First-principles data

Ni5AuSn6 in R-3, -0.75% biaxial strain in the (0001) plane
functional: GGA-PBEsol
remark: without LO-TO splitting
highest-frequency Γ mode without LO–TO splitting: 255 1/cm